According to PET-OMAD-S (machine-learned potential), ZrV2N (Cmmm) has a volume of 13.0 Å³ per atom. At the r2SCAN meta-GGA level, Ba3CdO4 (Cmmm, No. 65) (remark: doubtful) shows a hole mass (harmonic mean over directions) of 0.882 m_e. According to HSE06 hybrid DFT, Pb4SnS3Se2 (I4/mmm) (+1% uniaxial strain along [110]) has a volume of 27.5 Å³ per atom. At the DFT (PBEsol) level, NiSnBiSb (Pm) shows a formation energy of 0.20 eV per atom. According to SevenNet-l3i5 (machine-learned potential), Hf2Zr6ON (P4/mmm, No. 123) (P4/mmm configuration, 67% heteroatomic pairs) has a volume of 19.2 Å³ per atom. At the vdW-DF-cx level, KOsOBr4 (C2/m, No. 12) (uniaxial strain ∥ [001]: -2.4%) shows a density of states within about 0.2 eV of the Fermi level of 0.896 states/eV per atom. According to DFT (PBEsol), Hf2NbMo3 (R-3m, No. 166) (biaxial ε∥ = +1%, (0001) plane) has a density of states within about 0.2 eV of the Fermi level of 0.600 states/eV per atom, an energy relative to the unstrained cell of 3.227 meV/atom and a mean in-plane stress, positive in tension of 3.120 GPa. At the r2SCAN meta-GGA level, FeB-type TiSi (Pnma) (+6.75% shear strain between [001] and [010]) shows a density of states within about 0.2 eV of the Fermi level of 0.290 states/eV per atom, an energy relative to the unstrained cell of 20.93 meV/atom and a shear stress of 6.649 GPa.